According to HSE06, a complex of N incorporated on the O sublattice and Y incorporated on the Hf sublattice in monoclinic hafnia (defect charge +3, S = 1/2, O position (3 × Hf, d<sub>avg</sub> = 2.08 Å), ~C1 point symmetry) has a total spin population on the Hf atoms of 0.01 electrons, a total spin population on the N atoms of 0.66 electrons, a total spin population on the O atoms of 0.32 electrons and a total spin population on the Y atoms of 0.00 electrons.